DFT results

compound  space group  method  result
BiAg2TeI3  Amm2  r2SCAN+D4  ρ 6.35 g/cm3
AuK2Sb  Cmcm  r2SCAN+rVV10  energy released on O2 uptake 6.01 eV per molecule; gravimetric O2 uptake in the first step 4.0 %
BiNaO2  Cc  HSE06  calculated Eg 2.2 eV
Pd2FeSc3Y3  P-62m  PBE  ρ 5.53 g/cm3; E_coh 4.59 eV per atom; density of states at the Fermi energy 1.39 per eV per atom
SnPbK2Te4  I-42m  r²SCAN  enthalpy of formation -0.7 eV per atom
Sn2OTe  P2_1/m  r²SCAN  ε∞ (r2SCAN) 13.67
WTiZr  Imma  PBE  ρ 9.55 g/cm3; energy above the lowest-energy combination of other phases 59 meV per atom; E_coh 6.64 eV per atom; density of states at the Fermi energy 1.41 per eV per atom
TaNF  I4/mmm  r²SCAN  total magnetic moment per atom 0.0 Bohr magnetons per atom
CaLuCuS3  Cmcm  HSEsol  total magnetic moment per atom 0.0 Bohr magnetons per atom
Lu2Mn3Rh  Cmcm  r²SCAN  enthalpy of formation -0.4 eV per atom
Ca5B3N6  Im-3m  r2SCAN+rVV10  ρ 2.68 g/cm3; energy above the lowest-energy combination of other phases 36 meV per atom; E_coh 5.51 eV per atom; density of states at the Fermi energy 0.37 per eV per atom
Ag2SrSi2  I4/mmm  r²SCAN  shear modulus G 47 GPa; modulus of elasticity 116 GPa